According to RPA on r2SCAN's orbitals, a single interstitial Ag atom in a-TiO2 (q = +1 e, averaged over the simulation cells) (remark: not checked against measurements; a learned potential made the glass; a lower path may be missing; from 1 of 3 cells) has a migration-barrier difference from r2SCAN for moving 10 Å out of the lowest-energy site of 0.11 eV.